Computed values

Task: estimate the PBE0-D3(BJ) result for the gas-phase reaction BiI3 → BiI2 + I.
Answer: R(Bi-I_LG) in the reactant, LG = leaving group 2.794 Å, Σ(Wiberg-Mayer bond orders) to the leaving ligand 0.95, relaxed force constant (1/compliance constant) of the scissile bond 135 N/m, total Bader charge of the departing ligand in the reactant complex -0.35 e and unrelaxed electronic dissociation energy 234 kJ mol⁻¹